Simulation summary

B substituting for C in TiC2O6 in P21/c (25% B) was studied in evGW0@r2SCAN (remark: doubtful), where its theoretical widest gap in the density of states around E<sub>F</sub> equals 3.144 eV.
Within HLE16, B substituting for Ga in zinc-blende GaN in F-43m (1 in 16) is found to have a theoretical widest gap in the density of states around E<sub>F</sub> of 2.740 eV and a theoretical gap between the highest occupied and lowest unoccupied levels of 2.740 eV. As measured, undoped GaN (zincblende, F-43m) has a band gap of 3.3 eV (0 K).